DFT results

compound & system & method & remark & ³¹P HFC A$_{xx}$ (principal value of smallest magnitude) [MHz] & ³¹P A-tensor principal component of second-largest magnitude [MHz] & largest-magnitude principal value of the ³¹P hyperfine tensor [MHz] \\
\hline
ZB InP & vacancy–N defect pair (V$_{\mathrm{In}}$–N$_{\mathrm{P}}$), charge -2, spin 1/2, about Cs symmetry, nucleus: P with 4 In at 2.56 to 2.58 Å, 4.06 Å from the atom with the most spin, mean of 2 alike & HSE06 hybrid DFT & the isotropic part lacks core polarization & 21.0 & 21.6 & 65.1 \\